Computed values

Na2CuIrF7 (No. 74); DFT (r2SCAN); Vzz at the Ir nucleus: -6.97 ×10²¹ V/m²; η of the EFG at Ir: 0.52
La3CoGa2 (C2/c); DFT (r2SCAN); Vzz at the Co nucleus: 9.91 ×10²¹ V/m²; η of the EFG at Co: 0.82; absolute value of eQV_zz/h at the cobalt nucleus: 101 MHz; frequency of the uppermost Co NQR line: 20.0 MHz; Vzz at the Ga nucleus: -4.10 ×10²¹ V/m²; η of the EFG at Ga: 0.60
Mn2IrS6 (P-1); r²SCAN+rVV10; Vzz at the Ir nucleus: -26.7 ×10²¹ V/m²; η of the EFG at Ir: 0.35; absolute value of eQV_zz/h at the iridium nucleus: 526 MHz; frequency of the uppermost Ir NQR line: 268 MHz
Ni2RhPt (No. 139); DFT (r2SCAN); Vzz at the Rh nucleus: 1.04 ×10²¹ V/m²; Vzz at the Pt nucleus: 2.79 ×10²¹ V/m²; η of the EFG at Pt: 0.00
Ca3Au2Pb3 (No. 189); DFT (r2SCAN); Vzz at the Au nucleus: 32.4 ×10²¹ V/m²; η of the EFG at Au: 0.00
Au2BiSb2 (No. 166); r²SCAN+rVV10; Vzz at the Au nucleus: 21.6 ×10²¹ V/m²; η of the EFG at Au: 0.00; absolute value of eQV_zz/h at the gold nucleus: 286 MHz; frequency of the uppermost Au NQR line: 143 MHz
CaAgAu2Ga (No. 119); DFT (r2SCAN); Vzz at the Au nucleus: -25.9 ×10²¹ V/m²; η of the EFG at Au: 0.14; absolute value of eQV_zz/h at the gold nucleus: 342 MHz; frequency of the uppermost Au NQR line: 172 MHz
TiFe2Ir (No. 123); DFT (r2SCAN); Vzz at the Ir nucleus: -17.8 ×10²¹ V/m²; η of the EFG at Ir: 0.00; absolute value of eQV_zz/h at the iridium nucleus: 351 MHz; frequency of the uppermost Ir NQR line: 176 MHz
Ba3Pt2Zn2 (No. 71); DFT (r2SCAN); Vzz at the Pt nucleus: 17.9 ×10²¹ V/m²; η of the EFG at Pt: 0.55
Sc2IrIn (No. 123); DFT (r2SCAN); Vzz at the Ir nucleus: 8.05 ×10²¹ V/m²; η of the EFG at Ir: 0.00
RhPd2Pt (No. 194); DFT (r2SCAN); Vzz at the Pt nucleus: -3.92 ×10²¹ V/m²; η of the EFG at Pt: 0.00
TaNbRhAu (No. 99); DFT (r2SCAN); Vzz at the Au nucleus: -10.7 ×10²¹ V/m²; η of the EFG at Au: 0.00
LaPd2Au2Zn (Cmmm); DFT (r2SCAN); Vzz at the Au nucleus: -24.9 ×10²¹ V/m²; η of the EFG at Au: 0.11; absolute value of eQV_zz/h at the gold nucleus: 330 MHz; frequency of the uppermost Au NQR line: 165 MHz
TiPt (No. 63); DFT (r2SCAN); Vzz at the Pt nucleus: 22.7 ×10²¹ V/m²; η of the EFG at Pt: 0.25
IrPt2Au (No. 166); DFT (r2SCAN); Vzz at the Ir nucleus: 1.65 ×10²¹ V/m²; η of the EFG at Ir: 0.00; absolute value of eQV_zz/h at the iridium nucleus: 32.6 MHz; frequency of the uppermost Ir NQR line: 16.3 MHz; Vzz at the Pt nucleus: -1.12 ×10²¹ V/m²; η of the EFG at Pt: 0.00
Rb3AuClF (No. 11); r²SCAN+rVV10; Vzz at the Au nucleus: -2.79 ×10²¹ V/m²; η of the EFG at Au: 0.69; absolute value of eQV_zz/h at the gold nucleus: 36.9 MHz; frequency of the uppermost Au NQR line: 19.8 MHz
LaRuPtGe2 (P4/nmm); DFT (r2SCAN); Vzz at the Pt nucleus: -4.41 ×10²¹ V/m²; η of the EFG at Pt: 0.00
Ca2Au (No. 12); DFT (r2SCAN); Vzz at the Au nucleus: 9.96 ×10²¹ V/m²; η of the EFG at Au: 0.57; absolute value of eQV_zz/h at the gold nucleus: 132 MHz; frequency of the uppermost Au NQR line: 69.4 MHz
Ni12IrGe3 (No. 123); DFT (r2SCAN); Vzz at the Ir nucleus: -5.22 ×10²¹ V/m²; η of the EFG at Ir: 0.00; absolute value of eQV_zz/h at the iridium nucleus: 103 MHz; frequency of the uppermost Ir NQR line: 51.5 MHz
Ba5Au2Ga2 (No. 64); DFT (r2SCAN); Vzz at the Au nucleus: 14.7 ×10²¹ V/m²; η of the EFG at Au: 0.55; absolute value of eQV_zz/h at the gold nucleus: 194 MHz; frequency of the uppermost Au NQR line: 102 MHz
Ca3IrGe3 (No. 63); DFT (r2SCAN); Vzz at the Ir nucleus: 17.6 ×10²¹ V/m²; η of the EFG at Ir: 0.73; absolute value of eQV_zz/h at the iridium nucleus: 348 MHz; frequency of the uppermost Ir NQR line: 189 MHz
La4NiIr (C2/m); DFT (r2SCAN); Vzz at the Ni nucleus: -1.42 ×10²¹ V/m²; η of the EFG at Ni: 0.23; absolute value of eQV_zz/h at the nickel nucleus: 5.57 MHz; frequency of the uppermost Ni NQR line: 2.81 MHz; Vzz at the Ir nucleus: -8.86 ×10²¹ V/m²; η of the EFG at Ir: 0.34
C9H21AuBr5P (No. 9); r²SCAN+rVV10; Vzz at the Au nucleus: 16.3 ×10²¹ V/m²; η of the EFG at Au: 0.12; absolute value of eQV_zz/h at the gold nucleus: 215 MHz; frequency of the uppermost Au NQR line: 108 MHz
Rb2HgGeO4 (No. 82); DFT (r2SCAN); Vzz at the Hg nucleus: 24.3 ×10²¹ V/m²; η of the EFG at Hg: 0.00; absolute value of eQV_zz/h at the mercury nucleus: 227 MHz; frequency of the uppermost Hg NQR line: 114 MHz